At the PET-OMat-S (machine-learned potential) level, the (001) surface of W4Mo4Cr (space group Fmmm) (13.2 Å film) shows a surface energy of 2.92 J/m2.